DFT results

Calculations on a surface Al atom (bonded to F and 4 O; 2.0 Å below the surface's top heavy atom) of non-crystalline Al₂O₃ carrying 7.2 fluorine atoms per nm² of surface with r2SCAN on r2SCAN+rVV10 geometries (remark: one small patch, and a learned potential made the glass; the surface is metastable, as it has a lower form) yield a Bader charge of Al (ground state) of 2.51 e and a Bader charge of Al (with the core hole, counting its charge) of 2.98 e.